DFT results

Compound, Symmetry, Method, Remark, Effective mass of electrons [m₀]
BeCdSSe, Pmc21, WC, -, 0.19
Na2GeBr3Cl, Amm2, HISS, doubtful, 0.68
MgBi2ZrO6, R-3, SCAN+rVV10, -, 0.49
Lu2NSeF, C2/m, r2SCAN meta-GGA, doubtful, 0.46
In3AuO6, P-1, DFT (PBEsol), -, 0.21
MgCd2Zn3Se6, Pmm2, DFT (PBEsol), -, 0.10
YLuNb2O8, Cm, AM05, -, 1.17
Lu4N2Te2Se, C2/m, DFT (PBEsol), -, 0.44
BaLu2Se4, Fd-3m, r2SCAN meta-GGA, -, 0.51
Mg2Al2Se3Te2, P-3m1, r²SCAN+D3(BJ), -, 0.32
TlMgGaI2Br4, C2, r2SCAN meta-GGA, -, 0.88
Y2S2Te, P-3m1, TASK, -, 0.58
Rb2Ga2SiGe, P-6m2, r2SCAN meta-GGA, doubtful: the gap is so narrow that the bands may be inverted, 0.25
CsLaLuF7, Amm2, SOGGA, -, 0.63
Lu4S4TeSe, C2/m, MGGAC, -, 0.42
Cu2HgBr2I2, P1, WC, -, 0.20
GaAl2P2As, I-4m2, r2SCAN meta-GGA, doubtful, 0.34
ScAlTa2O8, Cmmm, WC, -, 1.02
Li2RaGeSe4, I-42m, DFT (PBEsol), -, 0.39
RbK2NaBr4, P2/m, DFT-LDA, -, 0.34
SnPtSe4, Imma, MGGAC, -, 0.41
KCdGaTe3, P1, DFT (PBEsol), doubtful: the gap is so narrow that the bands may be inverted, 0.18
CuGa3As2Se2, P-4m2, r2SCAN meta-GGA, -, 0.05
Ba2CuAgCd2S5, Cm, SG4, -, 0.23
Mg2HgP2, P3m1, WC, doubtful: the gap is so narrow that the bands may be inverted, 0.21
MgCdHgSe3, Cm, DFT (PBEsol), -, 0.07
MnGa2S2Se2, P1, r2SCAN meta-GGA, -, 0.74
Ag2HgGeSSe3, Cm, HLE16, -, 0.16
NaLi2YP2, P-3m1, PBEsol+SOC, -, 0.41
Mg2HgO3, C2/c, r2SCAN meta-GGA, doubtful: the gap is so narrow that the bands may be inverted, 0.21
wurtz-stannite AgCd2GaSe4, -, HISS, -, 0.13
PbAg2Se2, I4/mmm, MS2, doubtful: the gap is so narrow that the bands may be inverted, 0.06